Within r2SCAN, Li4CrMn2P3 (Cmme) is found to have a maximum local magnetic moment of 3.77 μ_B and a saturation magnetisation μ_0M_s of 0.00 T.